Within WC, PtSiGe (Pmn21, no. 31) (remark: doubtful: it includes the strain energy of another functional's geometry) is found to have a mixing energy relative to PtGe2 and PtSi2 in the Pnnm structure of -3.779 meV per atom.